First-principles data

HfZr5N6 (C2/m), C substituting for N (next to 6 Zr), 8.33% C
functional: r2SCAN meta-GGA
lattice constant a: 16.85 Å
lattice constant b: 3.242 Å
lattice constant c: 5.623 Å
mean distance from the doped site to its 6 nearest neighbours: 2.275 Å
change in volume per atom: 0.739 %

MnFe3F8 (Cmmm)
functional: GGA-PBEsol
remark: not the ground state
theoretical widest gap near the Fermi level: 0.444 eV
theoretical gap between filled and empty levels: 0.059 eV

magnesium germanium arsenide (MgGeAs2) (I-42d, no. 122)
functional: GGA-PBEsol
shear modulus (Hill average): 24.87 GPa
Young's modulus (Hill average): 65.17 GPa
elastic constant C11: 85.84 GPa
elastic constant C12: 43.86 GPa
elastic constant C13: 47.73 GPa
elastic constant C33: 67.51 GPa

ordered CsZn0.5Cd0.5Cl1.5Br1.5 (P3m1, no. 156)
functional: GGA-PBE
energy of formation: -1.44 eV/atom